{"formula": "a-HfO2 with OH coverage of 6.7 nm⁻²", "case": "O atom (in ClOS; bonded to S, and to Hf of the surface) of reacted SOCl2 (split into ClO2S (with O from the slab, on Hf) and Cl (on Hf)), coverage = 0.84/nm2", "xc": "r2SCAN+rVV10", "remark": "one small patch, and a learned potential made the glass; other products may be lower", "O–S bond length [angstrom]": 1.52, "d(O–Hf_surf) [angstrom]": 2.16, "z coordinate relative to the highest non-hydrogen atom of the slab without adsorbate [angstrom]": -1.3}
{"formula": "dried a-SiO2 with strained, exposed Si atoms and 1.4 free OH groups per nm²", "case": "O atom (in CH3O3S; bonded to S; one of 2 alike) of reacted MeSO3H (split into CH3O3S (on Si) and H (on O)), coverage = 0.69/nm2", "xc": "r2SCAN+rVV10", "remark": "one small patch, and a learned potential made the glass; the surface is metastable, as it has a lower form; other products may be lower", "O–S bond length [angstrom]": 1.43, "z coordinate relative to the highest non-hydrogen atom of the slab without adsorbate [angstrom]": 0.6}